First-principles data

crystal & symmetry & case & method & result \\
\hline
NiRu$_{2}$W & P4/mmm, tetragonal & +2% axial strain in the [001] direction & PBEsol & mean density of states in a window of roughly ±0.2 eV centred on E$_{F}$ 0.629 states/eV per atom; Fermi velocity averaged over the Fermi surface 4.355 10⁵ m/s; total energy per atom referenced to zero strain 4.235 meV/atom; stress along the uniaxial loading direction (positive for tension) 5.351 GPa \\
AlAgCsF$_{6}$ & C2, monoclinic & - & SOGGA & mean density of states in a window of roughly ±0.2 eV centred on E$_{F}$ 0.709 states/eV per atom \\
Ag$_{3}$B & P6$_{3}$22, hexagonal & - & PBEsol & mean density of states in a window of roughly ±0.2 eV centred on E$_{F}$ 0.152 states/eV per atom \\
NiPtV$_{6}$ & Pm-3, cubic & - & SCAN+rVV10 & mean density of states in a window of roughly ±0.2 eV centred on E$_{F}$ 1.240 states/eV per atom \\